Computed values

trigonal Si₃CGe₂ (space group P3m1), B_Si (next to 1 C), substitution level 1/12 by DFT-PBEsol → lattice parameter along the a axis 3.566 Å, length of lattice vector c 9.041 Å, ⟨d_NN⟩ at the dopant site 1.638 Å, change in cell volume per atom -4.008 %
monoclinic ordered Sc₀.₈₇₅In₀.₁₂₅N (space group C2/m), C_N (site 1 of 3), doped with 12.5% carbon by DFT-PBE → lattice parameter along the a axis 11.18 Å, b-axis length 6.435 Å, length of lattice vector c 5.596 Å, average distance from the dopant site to its 6 nearest neighbors 2.289 Å, change in cell volume per atom 1.440 %
rhombohedral Sn₂ZnMgO₆ (space group R3), Al_Zn, substitution level 1/4 by DFT-PBEsol → lattice parameter along the a axis 5.292 Å, length of lattice vector c 14.03 Å, average distance from the dopant site to its 3 nearest neighbors 1.930 Å, change in cell volume per atom -0.342 %
PdIn (space group Pm-3m), Fe substituting for In, 1 in 16 by DFT-PBEsol → lattice parameter along the a axis 3.233 Å, average distance from the dopant site to its 8 nearest neighbors 2.740 Å, change in cell volume per atom -1.344 %
CdZnS2 (space group R3m), Cu substituting for Zn, 1 in 7 by DFT-PBEsol → lattice parameter along the a axis 3.934 Å, length of lattice vector c 19.48 Å, average distance from the dopant site to its 4 nearest neighbors 2.310 Å, change in cell volume per atom -0.919 %
PdF2 (space group Pa-3) by DFT-PBEsol → lattice parameter along the a axis 5.276 Å, mass density 6.532 g/cc, ⟨d_NN⟩ 2.155 Å, separation of the closest pair of atoms 2.155 Å [observed: a = 5.32 Å (cubic, distorted fluorite type); PdF2 (phase not stated): density 5.8 g/cm³ (293 K)]
hexagonal Sn₂Mo (space group P6₂22) by DFT (LDA) → lattice parameter along the a axis 5.142 Å, length of lattice vector c 7.353 Å, mass density 9.864 g/cc, ⟨d_NN⟩ 2.859 Å, mean Mo–neighbor distance (10 nearest neighbors) 2.925 Å
triclinic WTaCSi (space group P1̄), (001) biaxial strain ε_∥ = +1.2%, ordered-cell indexing by DFT-PBEsol → lattice parameter along the a axis 3.124 Å, b-axis length 5.845 Å, length of lattice vector c 6.256 Å